Computed values

| crystal | symmetry | system | functional | V-O bond length (3 nearest O atoms) [angstrom] | V–O stretching force constant for the 3 nearest O neighbors [eV/Å²] | 4th to 6th shortest V–O interatomic distance [angstrom] | bond-stretching force constant k between V and its 4th through 6th closest O atoms [eV/Å²] |
|---|---|---|---|---|---|---|---|
| α-Al2O3 | R-3c | V on Al's site, charge +2 | r2SCAN meta-GGA | 1.78 | 15.6 | 1.98 | 3.2 |